At the r2SCAN+rVV10 level, the hexagonal AlN(11-20)/β-NaN3(01-12) interface shows a work of interfacial separation of 0.793 J m-2, a minimum interfacial distance of 2.02 Å and an interface dipole barrier of 2.32 eV.